formula	system	method	remark	result
NH₂/NH-terminated a-Si₃N₄ (4.3 NH₂ nm⁻², 4.3 NH nm⁻²)	etch step (*N)2SiF2 + HF(g) → (*N)SiF3 + *NH (HF breaking the Si-N back bond, with a neighbouring group of the surface as the proton's relay; once the site has reacted with 1 HF; the site also has a dative bond to *NH), at the Si that starts bonded to F at 1.64, F at 1.68, N at 1.86, N at 1.96 and N at 1.97 Å, whose 1.86 Å bond breaks, 1.16 nm² cell	r²SCAN+rVV10	one patch of a glass that a learned potential made; one site of one small amorphous model; the surface is metastable, as it has a lower form	E_HOMO (slab, before reaction, vs. vacuum) -5.22 eV; vacuum-referenced lowest unoccupied eigenvalue of the slab prior to the step -1.50 eV; change in the slab's outward dipole per simulation cell on going from the unreacted surface to the saddle point 0.01 e Å; Hirshfeld partial charge on the reacting silicon in the transition state 0.61 e
hydroxylated (101) face of α-cristobalite (SiO₂) bearing 4.9 Q³ silanols per nm²	etch step (*O)3SiCl + HF(g) + H2O(g) → (*O)3SiF + HCl(g) + H2O(g) (HF replacing Cl, with H2O as the proton's relay), 1.63 nm² cell	r²SCAN+rVV10	-	E_HOMO (slab, before reaction, vs. vacuum) -8.23 eV; vacuum-referenced lowest unoccupied eigenvalue of the slab prior to the step -1.58 eV; E_HOMO − E_vac of the slab (after the step, any gaseous product desorbed) -8.20 eV; lowest unoccupied eigenvalue of the reacted slab, referenced to the vacuum level, with no gas-phase products present -1.60 eV
hydroxylated α-Al₂O₃(0001) with 15.3 × 10¹⁴ bridging OH cm⁻² and 0.7 × 10¹⁴ adsorbed HCl cm⁻²	1.37 nm² cell	HSE06//r²SCAN+rVV10	-	E_HOMO of the slab (vs. vacuum level) -7.27 eV; absolute conduction band edge energy of the slab (vacuum scale) -1.24 eV
F/Si(100)-(2×1) with F-Si-Si-F dimers	etch step (*Si)2(*SiF)SiF + H2O(g) → (*Si)2(*SiF)Si(OH) + HF(g) (H2O replacing F), 1.18 nm² cell	r²SCAN+rVV10	its k-points omit Γ, so the gap may be too wide	E_HOMO (slab, before reaction, vs. vacuum) -6.77 eV; vacuum-referenced lowest unoccupied eigenvalue of the slab prior to the step -5.34 eV; E_HOMO − E_vac of the slab (after the step, any gaseous product desorbed) -6.41 eV
initially clean monoclinic ZrO₂(-111) with 10.5 HF per nm² adsorbed	1.33 nm² cell	HSE06//r²SCAN+rVV10	a rebuilt layer, which a real surface needn't reach	E_HOMO of the slab (vs. vacuum level) -7.82 eV; absolute conduction band edge energy of the slab (vacuum scale) -2.64 eV
GaN(10-10) (clean surface)	etch step Br2(g) → Br (on 1 Ga) + Br (on 1 N) (Br2 breaking its Br-Br bond), 0.99 nm² cell	r²SCAN+rVV10	-	E_HOMO (slab, before reaction, vs. vacuum) -5.88 eV; vacuum-referenced lowest unoccupied eigenvalue of the slab prior to the step -3.96 eV; change in the slab's outward dipole per simulation cell on going from the unreacted surface to the saddle point -0.30 e Å
initially bare Ge(100), with buckled dimers (p(2×2)), after adsorbing 12.5 F per nm²	1.28 nm² cell	r²SCAN+rVV10	a rebuilt layer, which a real surface needn't reach; this method missed its lab check on level shifts	E_HOMO of the slab (vs. vacuum level) -7.27 eV; absolute conduction band edge energy of the slab (vacuum scale) -6.14 eV
Si0.5Ge0.5(100)-(2×1), with one Cl on each dimer atom	etch step (*Ge)SiCl3 → *GeCl + SiCl2(g) (SiCl2 leaving; once the site has reacted with 2 Cl2), at the Si that starts bonded to Cl at 2.07, Cl at 2.07, Cl at 2.08, Cl at 2.69 and Ge at 2.55 Å, whose 2.07 Å bond breaks, whose 2.55 Å bond breaks, 1.22 nm² cell	r²SCAN+rVV10	includes the strain of a crowded layer; its k-points omit Γ, so the gap may be too wide; one random arrangement of the alloy	E_HOMO (slab, before reaction, vs. vacuum) -6.47 eV; vacuum-referenced lowest unoccupied eigenvalue of the slab prior to the step -4.92 eV
clean (10-10)-oriented slab of wurtzite ZnO	1.34 nm² cell	r²SCAN+rVV10	-	E_HOMO of the slab (vs. vacuum level) -5.91 eV; absolute conduction band edge energy of the slab (vacuum scale) -4.65 eV
fluorinated monoclinic ZrO2(-111), with 18.0 F per nm²	in a rebuilt form of the surface, 1.33 nm² cell	r²SCAN+rVV10	the surface has many rebuilt forms, and lower ones may exist; the surface is metastable, as it has a lower form	E_HOMO of the slab (vs. vacuum level) -9.77 eV; absolute conduction band edge energy of the slab (vacuum scale) -5.14 eV
amorphous MoO₃ with an OH density of 4.1 nm⁻², as a model of native Mo oxide	full inhibitor layer of aniline (bound by aniline + OH* → C6H6N* + H2O), 1.46 nm² cell, 2.7 molecules per nm²	r²SCAN+rVV10	one patch of a glass that a learned potential made; this layer may not form	absolute energy of the slab's highest occupied level (vs. vacuum) -5.26 eV; lowest unoccupied state of the slab, referenced to vacuum -4.60 eV
amorphous HfO2 with 6.7 OH per nm²	inhibitor layer of hexamethyldisilazane (bound by SiMe3(NHSiMe3) + H* → SiC3H9* + SiC3H11N), 1.19 nm² cell, 0.8 molecules per nm²	r²SCAN+rVV10	one patch of a glass that a learned potential made; this layer may not form	absolute energy of the slab's highest occupied level (vs. vacuum) -5.70 eV; lowest unoccupied state of the slab, referenced to vacuum -1.42 eV
4H-SiC(0001) with a single hydrogen atom chemisorbed on each first-layer Si atom	etch step (*C)3SiF + HF(g) → (*C)2SiF2 + *CH (HF breaking the Si-C back bond), 0.98 nm² cell	r²SCAN+rVV10	on the hexagonally stacked one of this polytype's two terraces	E_HOMO (slab, before reaction, vs. vacuum) -6.31 eV; vacuum-referenced lowest unoccupied eigenvalue of the slab prior to the step -3.49 eV; change in the slab's outward dipole per simulation cell on going from the unreacted surface to the saddle point -0.02 e Å